formula & symmetry & functional & result & expt. \\
\hline
perovskite potassium vanadium trifluoride & - & r2SCAN+U & ρ 3.45 g cm⁻³; decomposition energy ΔE_d (compound minus competing phases) -22 meV atom⁻¹ & - \\
magnesium difluoride & Im3̄m & PBE & ρ 1.06 g cm⁻³; decomposition energy ΔE_d (compound minus competing phases) 140 meV atom⁻¹; E_coh 4.65 eV/atom & MgF2 (P42/mnm): density = 3.18 g/cm³ (Irtran-1), cohesive energy = 336.82 kcal/mol (single crystal, atomization enthalpy at 298.15 K) \\